Calculated properties

crystal; space group; theory; CIELAB lightness; CIE a*; b* coordinate in CIELAB colour space; CIE 1976 a,b chroma
Sc4Ni2Cu; R-3m; r²SCAN; 69; 4; -2; 5
SrAu2InAl; I-4m2; r²SCAN; 86; -6; 9; 11
Ag5SF4; I4/m; r²SCAN; 42; -3; -1; 3
Mn5Si; P4/mmm; r²SCAN; 76; -1; 3; 3
Sr3Pt2P3; Cmcm; r²SCAN; 66; -2; 0.00; 2
Sc2ZrZn3; P4/mmm; r²SCAN; 77; -1; 3; 3
Ba2CaB18; P4/mmm; r²SCAN; 63; -1; 0.00; 1
HfZr4O; C2/c; r²SCAN; 79; 0.00; 0.00; 0.00
MgPd3; P63/mmc; r²SCAN; 81; 0.00; 2; 2
Sc4PdPtCu2; R-3m; r²SCAN; 68; 9; 21; 23
Y4PNS2; P2/m; r²SCAN; 44; 28; -9; 29
V3Ge; P4/mmm; r²SCAN; 81; -1; 3; 3
C15b YbCu4In; -; r²SCAN; 85; -7; 7; 10
Sr2Rh2Ge; C2/c; r²SCAN; 78; -3; 6; 6
YMgAl3; Cmcm; r²SCAN; 83; -2; -3; 4
FeIrPt2; Cmmm; r²SCAN; 86; -1; 1; 1
Pd6PtAu5; Cmmm; r²SCAN; 82; 1; 6; 6
CrPtZn2; Fm-3m; r²SCAN; 77; 4; 1; 4
Sc6RhSn2; P-62m; r²SCAN; 72; -3; 3; 4
Ti3Ru4Ga; Pmmm; r²SCAN; 81; 0.00; -1; 2
Zr2Sb; I4/mmm; r²SCAN; 75; 2; 8; 8
AgIn2Te4; I-4; r2SCAN+rVV10; 62; -6; -1; 6
NiZn8; I4/mmm; r²SCAN; 87; 0.00; 6; 6
Sr2Mg4Ag3Zn; P-4m2; r²SCAN; 93; 0.00; 3; 3